First-principles data

Within optB88-vdW//r2SCAN+rVV10, the reaction O-H* + Ru(cymene)(chd) → O-Ru(cymene)(chd·H)* (Ru(cymene)(chd) = (1,3-cyclohexadiene)(p-cymene)ruthenium) on amorphous TiO2 with 4.1×10¹⁴ OH/cm² (1.46 nm² surface unit cell) (remark: not checked against measurements; one patch of a glass that a learned potential made) is found to have a reaction energy (from the separated reactants to the adsorbed products) of -2.06 eV. Within ωB97X-D3(BJ), gaseous PH(OH)⁻ (singlet, anion of: hydrido(hydroxo)phosphorus) is found to have a Hirshfeld charge on the P atom of -0.62 e, a Hirshfeld charge on the lone H on the central P of -0.11 e and a Hirshfeld charge on the hydroxo ligand of -0.27 e. Carbon on the oxygen site paired with carbon on the oxygen site (C_O–C_O) in sapphire (aluminium oxide) (charge -2, C1 symmetry, local vibrational mode: the 2nd highest of 2 found about its light atoms, shared by the defect's C and C) was studied in DFT-r2SCAN (remark: its lab check passed, but had no case like this), where its isotope shift of the harmonic wavenumber (¹³C in place of ¹²C at both of the defect's C) equals -24.7 cm-1. the dissociation of adsorbed SiCl2F2 into adsorbed SiClF2 and Cl on Si/Ti-terminated C54 TiSi2(131) (a < b < c setting) was studied in rev-vdW-DF2, where its Si-Cl distance in the transition state (breaking bond) equals 2.12 Å, its magnitude of the transition state's imaginary frequency (rigid slab) equals 96 cm-1, its net Bader charge on the adsorbate in the transition state equals -0.25 e and its zero-point correction to the forward barrier equals -0.03 eV. cubic elemental silicon in No. 227 (compressive loading in the [111] direction, uniaxial stress state) was studied in DFT-r2SCAN, where its transverse strain (along [1-10], at 12% compressive strain) equals 2.5 %, its transverse strain (along [1-10], at 14% compressive strain) equals 2.9 %, its transverse strain (along [1-10], at 16% compressive strain) equals 3.4 %, its transverse strain (along [1-10], at 18% compressive strain) equals 3.8 %, its transverse strain (along [1-10], at 19.4% compressive strain) equals 4.2 % and its transverse strain (along [1-10], at 20% compressive strain) equals 4.4 %. Within r2SCAN-D4//PBE0-D3(BJ), the gas-phase reaction Al(CH2CHCH2)(C2H5)2 → Al(C2H5)2 + CH2CHCH2 (remark: not checked against measurements) is found to have a reaction enthalpy at 298 K of 269.1 kJ/mol. Within r2SCAN on HSE06 geometries, zinc on the silicon site (Zn_Si) in orthorhombic disilicon dinitride oxide in No. 36 (charge -1, spin 1/2, about C1 symmetry, nucleus: N with 2 Si at 1.65 to 1.67 Å and 1 Zn at 1.93 Å, 3.02 Å from the atom with the most spin) is found to have a quadrupole coupling eQVzz/h of ¹⁴N of -1.75 MHz and a net spin on the atom (in its Voronoi cell) of 0.080 electrons. Within HSE06 on r2SCAN+rVV10 geometries, an unsupported (-101) nanosheet comprising 8 cationic layers of m-HfO2 (P21/c) (35 Å² surface cell, 1 O swapped for NH on each of the top and bottom faces) (remark: not checked against measurements; sensitive to the arrangement of H; the k-mesh can miss a band edge) is found to have an electron affinity (from the bulk band edge, mean of both faces) of 1.44 eV. Within PBE0-D3(BJ)//ωB97X-D3(BJ), an intermediate of the gas-phase reaction HN(CH3)2 + SiCl(OSiH3)3 → HCl + Si(OSiH3)3(N(CH3)2) (singlet, whose only reacting bonds are the old H-N and the new Si-N; second reactant: a molecular model of a chloride; surface modeled: silica) (remark: not checked against measurements) is found to have an enthalpy at 298 K relative to the separated reactants of -21.4 kJ/mol. Within optB88-vdW//rev-vdW-DF2, the splitting of adsorbed CH3C(CH)N into adsorbed CH2C(CH)N and one hydrogen adatom on the silicon-terminated (10-11) plane of hexagonal MoSi2 (remark: the same calculation in rev-vdW-DF2 missed its lab check) is found to have an activation barrier from the adsorbed reactant of 0.97 eV. Within ωB97M-V//ωB97X-D3(BJ), gaseous Se(NMe2)⁺ (cation of: (dimethylamido)selenium) is found to have a ground-state spin multiplicity of 1. Within rev-vdW-DF2, BH2N(C(CH3)(NCH3))(CH3)* → BHN(C(CH3)(NCH3))(CH3)* + H* on the Ru(0001) surface (remark: not checked against measurements) is found to have a reaction energy (each species adsorbed separately) of -0.13 eV. A surface Si atom (bonded to 3 Co, and to O of the adsorbate; 0.1 Å above the adsorbate-free surface's top heavy atom) beside intact adsorbed SiMe3(OMe) on CoSi2(111) (bare, Si-Co-Si termination) (0.91 nm⁻² coverage) was studied in r2SCAN+rVV10, where its shortest bond length Si-Co equals 2.26 Å, its longest bond length Si-Co equals 2.31 Å and its bond length Si-O (to the adsorbate) equals 1.95 Å. the rocksalt-TiN(001)/fcc-Ir(111) interface (bottom-to-top order, 11:16 surface-cell match, maximum strain 1.8%, 4° twist between close-packed rows of successive crystals) was studied in DFT-r2SCAN (remark: an idealized interface; a lower structure may exist), where its net Bader charge per area of the lower TiN equals 3.9 e/nm² and its net Bader charge per area of the upper Ir equals -3.9 e/nm². Within r2SCAN ΔSCF, a Zn atom (neighbours O at 1.90, 1.95, 1.97 and 2.10 Å; nearest metal Zn at 2.75 Å) in a-InGaZnO (In:Ga:Zn = 1:3:6) (pristine, quenched model 2) (remark: not checked against measurements; a learned potential made the glass) is found to have a core-level Zn 2p binding-energy shift (relative to its element's mean in the defect-free film) of 0.01 eV. Within DFT-PBEsol, monoclinic Hf0.5Zr0.5O2 (P21/c) alloyed with Ge at 6.25% of the metal sites (in-plane lattice fixed to the polar phase's (111) plane at +1% biaxial strain, most stable orientation of this phase, one Hf15Zr15Ge2O64 special quasirandom structure) (remark: not checked against measurements; the monoclinic phase is strongly distorted) is found to have a shortest edge of the pseudocubic cell of 5.065 Å, a middle edge of the pseudocubic cell of 5.165 Å and a longest edge of the pseudocubic cell of 5.409 Å. Within LC-ωPBE-D3(BJ)/SMD//B3LYP-D4, Si–N bond cleavage in Si(OH)3-NHCH3 (a cluster model of SiCN) by HF2⁻ in aqueous solution (microsolvated by 3 extra waters, 1 mol/L etchant, associative route) (remark: this method missed its lab check; ωB97M-V's Si-N barriers are far below those from measured etch rates) is found to have a Gibbs energy barrier at 25 °C (largest rise from the reactants or any minimum reached first) of 28.5 kJ/mol and a log10 of the Eyring rate per bond in s⁻¹ (25 °C, 1 mol/L of etchant) of 7.8. Within scalar-relativistic r2SCAN, an isolated system of one neutral aluminum atom and one neutral vanadium atom (putative electronic ground state) is found to have a highest occupied orbital energy (1.6 Å apart) of -3.50 eV, a highest occupied orbital energy (1.8 Å apart) of -3.75 eV, a highest occupied orbital energy (2 Å apart) of -3.54 eV and a highest occupied orbital energy (2.2 Å apart) of -3.44 eV. An oxygen interstitial (O_i) in cubic elemental tantalum in No. 229 (energetically favored site, oxygen surrounded by 6 Ta, supplied by H2O decomposition giving off H2) was studied in RPBE on rescaled r2SCAN geometries (remark: the same calculation in r2SCAN missed its lab check on heats of solution), where its solution energy (without zero-point energy) equals -0.91 eV and its solution energy (with zero-point energy from r2SCAN) equals -1.12 eV. orthorhombic BaIn in No. 63 (relaxed using the r2SCAN functional, c the shortest axis and b the longest) was studied in LAK, where its mean Fermi velocity equals 4.97 ×10⁵ m/s. Within DFT-r2SCAN, an O atom (bonded to 1 In, 1 Ga and 2 Zn; 4.00 Å from the defect) at interstitial H (charge +1; as a hydroxyl; nearest metals Zn at 2.4 Å, In at 2.6 Å, In at 2.7 Å, Zn at 2.9 Å and Zn at 3.0 Å) in InGaZnO4 (amorphous, quench rate = 3 K/ps) (remark: not checked against measurements; a learned potential made the glass; without the cell's charged background, about 0.2 eV higher per unit of positive charge; with the core hole its sign may differ) is found to have an initial-state O 1s binding-energy shift (relative to its element's mean in the defect-free film) of 0.53 eV and an initial-state O 1s binding-energy shift (relative to the same atom without the defect) of 0.14 eV. A Ga atom (bonded to 4 O; 2.66 Å from the defect) at an O vacancy holding one H (charge +1; as H on metal; the missing O was bonded to 1 In and 2 Ga; nearest metals Ga at 1.7 Å, In at 2.2 Å, Ga at 2.4 Å, Ga at 2.7 Å and Ga at 3.5 Å) in amorphous In-Ga-O with In:Ga = 3:1 was studied in DFT-r2SCAN (remark: not checked against measurements; a learned potential made the glass; without the cell's charged background, about 0.2 eV higher per unit of positive charge; with the core hole its sign may differ), where its initial-state Ga 1s binding-energy shift (relative to its element's mean in the defect-free film) equals -0.02 eV and its initial-state Ga 1s binding-energy shift (relative to the same atom without the defect) equals 0.20 eV. Within ωB97M-V//ωB97X-D3(BJ), gaseous Ta(NtBu)(NMe2)2 (name: (tert-butylimido)bis(dimethylamido)tantalum) is found to have a Ta 5d share of the extra electron's orbital in the relaxed anion of 58 %, a Ta 6s share of the extra electron's orbital in the relaxed anion of 35 % and a root-mean-square radius of the extra electron's orbital in the relaxed anion of 2.0 Å. Within rev-vdW-DF2, gaseous TaBr5, the monomer of Ta2Br10 (from the crystal with space group C2/m, 3 formula units per primitive cell) is found to have a dipole moment of 0.01 D and a lowest harmonic wavenumber of 36 cm-1. Within PBEsol on r2SCAN+rVV10 geometries, a short-circuited TiN(111)/Al0.67Sc0.33N(0001)/TiN(111) capacitor with a wurtzite film and Ti-terminated electrodes (8 cation planes thick, ordered alloy with zigzag chains of the rarer cation, rock-salt TiN strained to fit the film, single domain, with 1/3 N added for each outermost cation at its top interface) (remark: not checked against measurements; the electrode is strained by up to 5.6%; an interface reacted; carriers spilled into the film in r2SCAN+rVV10, so barriers and fields reflect a pinned band edge, not the interface; such voltages were far off in lab checks, mostly with the wrong sign) is found to have a built-in voltage (top electron barrier minus bottom, at zero displacement field) of -0.51 V. Within ωB97M-V//ωB97X-D3(BJ), gaseous Ti(OMe)3 (name: trimethoxotitanium) (remark: not checked against measurements; more diffuse functions might bind the anion more) is found to have an adiabatic electron affinity of 0.06 eV and an anion vertical detachment energy of 0.15 eV. An O atom (bonded to 2 In and 1 Ga; 3.30 Å from the defect) at an O vacancy holding two H (charge 0; as two H on metals; the missing O was bonded to 4 Ga; nearest metals Ga at 1.6 Å, Ga at 2.1 Å, Ga at 2.3 Å, Ga at 2.3 Å and Ga at 3.2 Å) in amorphous In-Ga-O with In:Ga = 1:2 was studied in DFT-r2SCAN (remark: not checked against measurements; a learned potential made the glass; with the core hole its sign may differ), where its initial-state O 1s binding-energy shift (relative to its element's mean in the defect-free film) equals 0.11 eV and its initial-state O 1s binding-energy shift (relative to the same atom without the defect) equals 0.03 eV. A surface Mo atom (bonded to 10 Mo, and to F of the adsorbate; level with the adsorbate-free surface's top heavy atom; one of 2 alike) beside intact adsorbed hexafluorobutadiene on bare Mo(110) (coverage 0.89 per nm²) was studied in r2SCAN ΔSCF on r2SCAN+rVV10 geometries (remark: its lab check passed, but had no case like this; at best metastable, as a reacted form is lower), where its core-level Mo 3d5/2 binding energy (from the Fermi level, calibrated to one measured line) equals 227.78 eV, its core-level Mo 3d5/2 binding-energy shift (relative to the substrate's own line) equals -0.11 eV, its initial-state part of the Mo 3d5/2 shift (relative to the substrate's own line) equals 0.05 eV and its final-state (screening) part of the Mo 3d5/2 shift (relative to the substrate's own line) equals -0.16 eV. A tantalum interstitial (Ta_i) in cubic calcium difluoride in No. 225 (at the chemical-potential limit giving the lowest formation energy, Δμ(Ta) = 0 eV (elemental reference)) was studied in r2SCAN with HSE06 band edges (remark: a lower state may be missing; an unsure finite-size correction; not checked against measurements), where its formation energy with Fermi level at valence band top (charge +4) equals -14.14 eV, its formation energy with Fermi level at valence band top (charge +3) equals -10.82 eV, its formation energy with Fermi level at valence band top (charge +2) equals -5.11 eV and its formation energy with Fermi level in mid gap equals 3.35 eV. Within ωB97M-V//ωB97X-D3(BJ), the dissociation of WO(OH)⁺ into WO⁺ and OH in the gas phase (remark: not checked against measurements) is found to have a dissociation energy at 0 K of 4.76 eV. Within B3LYP-D4/C-PCM with no outer waters, aqueous [Cu(C5H7NO4)(H2O)3] (square pyramidal, doublet, ligand bound by 1 amine N and 1 carboxyl O; ligand, in any protonation state: L-glutamate) is found to have a O-H bond length of the most positive H of 0.971 Å, a zero-point energy of 538.7 kJ/mol and a coordination number of Cu of 5. gaseous Ti(C13H14)(OMe)(Me) (C13H14 has SMILES CC(C)(c1ccc[cH-]1)c1ccc[cH-]1) (from the crystal with space group P21/c, 4 formula units per primitive cell, hypothetical packing copied from the Zr analogue) was studied in rev-vdW-DF2, where its dipole moment equals 1.50 D, its mean Ti-O bond length equals 1.838 Å and its mean Ti-C bond length equals 2.393 Å.